First-principles data

Compound  Symmetry  Method  G-modulus [GPa]  Young's modulus E [GPa]  experiment
PrMn2O5  Pbam  r²SCAN+U  81  209  -
cubic CdAg6Br8  Fm-3m, no. 225  r²SCAN+rVV10  11  31  -
Ta11NbN12  R32  DFT-r2SCAN  255  619  -
tetragonal Sn3La6O2  I4/mmm, no. 139  DFT-r2SCAN  32  81  -
rhombohedral ScY3O6  R-3, no. 148  r²SCAN+rVV10  68  178  -
hexagonal Sr3BO3As  P63/mmc, no. 194  r²SCAN+rVV10  42  103  -
Lu2Se  P63/mmc  DFT-r2SCAN  46  111  -
ScCuSi  Pnma  DFT-r2SCAN  68  172  -
tetragonal InPb2I5  I4/mcm, no. 140  r²SCAN+rVV10  10  26  -
K3Tl3SnO8  R-3m  DFT-r2SCAN  34  89  -
orthorhombic Zn5Tb4Ge6  Cmc21, no. 36  DFT-r2SCAN  43  110  -
Pt2Si  I4/mmm  DFT (LDA)  78  211  -
rhombohedral Al2MgSe4  R-3m, no. 166  r²SCAN+rVV10  20  51  -
hexagonal Al3Zr3C5  P63/mmc, no. 194  DFT-r2SCAN  166  392  shear modulus = 157 GPa (ceramic), Young's modulus = 374 GPa (ceramic)
orthorhombic Sn3Fe2Mn  Cmmm, no. 65  DFT-r2SCAN  53  126  -
tetragonal ThBC  P4122, no. 91  DFT-r2SCAN  77  193  -
monoclinic CoGe3S8F48  C2/m, no. 12  r²SCAN+rVV10  6  16  -
trigonal Co6Mn5Ge  P-3m1, no. 164  DFT-r2SCAN  121  304  -
orthorhombic GeTa3Te6  Pnma, no. 62  r²SCAN+rVV10  25  63  -
W3O8  Pbam  DFT-r2SCAN  100  259  -
orthorhombic Na2SiO3  Cmc21, no. 36  r²SCAN+rVV10  37  95  -
LiHg2AlSe4  I-4  r²SCAN+rVV10  16  44  -
hexagonal MoTiN2  P63/mmc, no. 194  DFT-r2SCAN  199  497  -
tetragonal TaZrC2  I41/amd, no. 141  r²SCAN+rVV10  211  508  -
orthorhombic Mo3Sc2O12  -  DFT-r2SCAN  24  57  -
hexagonal ZnSrGe  P63/mmc, no. 194  DFT-r2SCAN  41  98  -
rhombohedral Bi3Sb  R3m, no. 160  r²SCAN+rVV10  19  48  -
tetragonal CuAg2SbS4  I-42m, no. 121  DFT-r2SCAN  18  48  -
Mg3Ir4Sn  Im-3m  DFT-r2SCAN  98  249  -
NbS3-I  P-1  r²SCAN+D4  26  65  -
tetragonal CuZrGe2  P4/nmm, no. 129  DFT-r2SCAN  79  196  -
chalcopyrite-ordered Ga2SbAs  -  DFT-r2SCAN  40  100  -